Computed values

BiCdO2Cl in P21/m, temp. 300 K; r2SCAN+rVV10; frequency ω at which the normalized cumulative κL of 100 nm grains reaches 50%: 49 cm^-1; frequency ω at which the normalized cumulative κL of 100 nm grains reaches 90%: 374 cm^-1
SnIrS in P21/c, temp. 600 K; r2SCAN; frequency ω at which the normalized cumulative κL of 100 nm grains reaches 50%: 62 cm^-1; frequency ω at which the normalized cumulative κL of 100 nm grains reaches 90%: 109 cm^-1
FePt2O6 in P-31m, at 300 K; r2SCAN; frequency ω at which the normalized cumulative κL of 100 nm grains reaches 50%: 104 cm^-1; frequency ω at which the normalized cumulative κL of 100 nm grains reaches 90%: 317 cm^-1
AgMn2InSe4 in I-42m, temp. 300 K; r2SCAN+rVV10; frequency ω at which the normalized cumulative κL of 100 nm grains reaches 50%: 43 cm^-1; frequency ω at which the normalized cumulative κL of 100 nm grains reaches 90%: 107 cm^-1
clinopyroxene SrMnGe2O6, temp. 600 K; r2SCAN+U; frequency ω at which the normalized cumulative κL of 100 nm grains reaches 50%: 66 cm^-1; frequency ω at which the normalized cumulative κL of 100 nm grains reaches 90%: 257 cm^-1
Gd2GeCl2 in P-3m1, temp. 600 K; r2SCAN+rVV10; frequency ω at which the normalized cumulative κL of 100 nm grains reaches 50%: 56 cm^-1; frequency ω at which the normalized cumulative κL of 100 nm grains reaches 90%: 115 cm^-1
La3CrWO6S3 in P63/m, at 600 K; r2SCAN; frequency ω at which the normalized cumulative κL of 100 nm grains reaches 50%: 69 cm^-1; frequency ω at which the normalized cumulative κL of 100 nm grains reaches 90%: 325 cm^-1
Y3(BO3)S3 in P-1, temp. 300 K; r2SCAN; frequency ω at which the normalized cumulative κL of 100 nm grains reaches 50%: 73 cm^-1; frequency ω at which the normalized cumulative κL of 100 nm grains reaches 90%: 174 cm^-1
Cr4V2O9 in P-3c1, at 600 K; r2SCAN+U; frequency ω at which the normalized cumulative κL of 100 nm grains reaches 50%: 125 cm^-1; frequency ω at which the normalized cumulative κL of 100 nm grains reaches 90%: 280 cm^-1
Cs2PdSb2 in Cmcm, temp. 300 K; r2SCAN+rVV10; frequency ω at which the normalized cumulative κL of 100 nm grains reaches 50%: 27 cm^-1; frequency ω at which the normalized cumulative κL of 100 nm grains reaches 90%: 174 cm^-1
Gd3SbO3 in C2/m, at 600 K; r2SCAN; frequency ω at which the normalized cumulative κL of 100 nm grains reaches 50%: 52 cm^-1; frequency ω at which the normalized cumulative κL of 100 nm grains reaches 90%: 164 cm^-1
Ba2Ta2TeO10 in Pbca, temp. 300 K; r2SCAN; frequency ω at which the normalized cumulative κL of 100 nm grains reaches 50%: 50 cm^-1; frequency ω at which the normalized cumulative κL of 100 nm grains reaches 90%: 228 cm^-1
HgInPSe in R3m, at 300 K; r2SCAN+rVV10; frequency ω at which the normalized cumulative κL of 100 nm grains reaches 50%: 62 cm^-1; frequency ω at which the normalized cumulative κL of 100 nm grains reaches 90%: 103 cm^-1
Al2Si2O7 in C2/c, temp. 300 K; r2SCAN; frequency ω at which the normalized cumulative κL of 100 nm grains reaches 50%: 136 cm^-1; frequency ω at which the normalized cumulative κL of 100 nm grains reaches 90%: 378 cm^-1
ZnBeS2 in P3m1, temp. 300 K; r2SCAN; frequency ω at which the normalized cumulative κL of 100 nm grains reaches 50%: 113 cm^-1; frequency ω at which the normalized cumulative κL of 100 nm grains reaches 90%: 237 cm^-1
MgGa2TeSe3 in P1, temp. 600 K; r2SCAN+rVV10; frequency ω at which the normalized cumulative κL of 100 nm grains reaches 50%: 42 cm^-1; frequency ω at which the normalized cumulative κL of 100 nm grains reaches 90%: 90 cm^-1
RbMgI3 in Pnma, temp. 300 K; r2SCAN+rVV10; frequency ω at which the normalized cumulative κL of 100 nm grains reaches 50%: 33 cm^-1; frequency ω at which the normalized cumulative κL of 100 nm grains reaches 90%: 79 cm^-1
SbAsTe3 in Pnma, temp. 300 K; r2SCAN+rVV10; frequency ω at which the normalized cumulative κL of 100 nm grains reaches 50%: 29 cm^-1; frequency ω at which the normalized cumulative κL of 100 nm grains reaches 90%: 127 cm^-1
ZrSe2S in P21/m, temp. 600 K; r2SCAN+rVV10; frequency ω at which the normalized cumulative κL of 100 nm grains reaches 50%: 58 cm^-1; frequency ω at which the normalized cumulative κL of 100 nm grains reaches 90%: 134 cm^-1
ScAlCr2O6 in R3, temp. 300 K; r2SCAN+U; frequency ω at which the normalized cumulative κL of 100 nm grains reaches 50%: 141 cm^-1; frequency ω at which the normalized cumulative κL of 100 nm grains reaches 90%: 309 cm^-1
SrGa2P2 in R-3m, temp. 300 K; r2SCAN; frequency ω at which the normalized cumulative κL of 100 nm grains reaches 50%: 89 cm^-1; frequency ω at which the normalized cumulative κL of 100 nm grains reaches 90%: 148 cm^-1
Ba3Fe2TiO9 in P63mc, temp. 300 K; r2SCAN+U; frequency ω at which the normalized cumulative κL of 100 nm grains reaches 50%: 67 cm^-1; frequency ω at which the normalized cumulative κL of 100 nm grains reaches 90%: 258 cm^-1
BaNiP2O7 in P-1, temp. 300 K; r2SCAN+U; frequency ω at which the normalized cumulative κL of 100 nm grains reaches 50%: 60 cm^-1; frequency ω at which the normalized cumulative κL of 100 nm grains reaches 90%: 207 cm^-1
SrNi2TeO6 in R3, temp. 600 K; r2SCAN+U; frequency ω at which the normalized cumulative κL of 100 nm grains reaches 50%: 59 cm^-1; frequency ω at which the normalized cumulative κL of 100 nm grains reaches 90%: 160 cm^-1
PbZr3O8 in I-42m, temp. 300 K; r2SCAN; frequency ω at which the normalized cumulative κL of 100 nm grains reaches 50%: 134 cm^-1; frequency ω at which the normalized cumulative κL of 100 nm grains reaches 90%: 433 cm^-1
X1-Y2SiO5, temp. 300 K; r2SCAN; frequency ω at which the normalized cumulative κL of 100 nm grains reaches 50%: 82 cm^-1; frequency ω at which the normalized cumulative κL of 100 nm grains reaches 90%: 300 cm^-1
ZnAu2F8 in P21/c, temp. 300 K; r2SCAN; frequency ω at which the normalized cumulative κL of 100 nm grains reaches 50%: 38 cm^-1; frequency ω at which the normalized cumulative κL of 100 nm grains reaches 90%: 165 cm^-1
MnZrSnO6 in P42nm, at 300 K; r2SCAN+U; frequency ω at which the normalized cumulative κL of 100 nm grains reaches 50%: 112 cm^-1; frequency ω at which the normalized cumulative κL of 100 nm grains reaches 90%: 256 cm^-1
YFeO4 in I41/amd, temp. 600 K; r2SCAN+U; frequency ω at which the normalized cumulative κL of 100 nm grains reaches 50%: 86 cm^-1; frequency ω at which the normalized cumulative κL of 100 nm grains reaches 90%: 225 cm^-1
V3WSe8 in Cm, at 300 K; r2SCAN+rVV10; frequency ω at which the normalized cumulative κL of 100 nm grains reaches 50%: 71 cm^-1; frequency ω at which the normalized cumulative κL of 100 nm grains reaches 90%: 121 cm^-1
huntite-type TmAl3(BO3)4, temp. 300 K; r2SCAN; frequency ω at which the normalized cumulative κL of 100 nm grains reaches 50%: 143 cm^-1; frequency ω at which the normalized cumulative κL of 100 nm grains reaches 90%: 335 cm^-1
MgMn3O7 in R-3, temp. 300 K; r2SCAN+U; frequency ω at which the normalized cumulative κL of 100 nm grains reaches 50%: 96 cm^-1; frequency ω at which the normalized cumulative κL of 100 nm grains reaches 90%: 253 cm^-1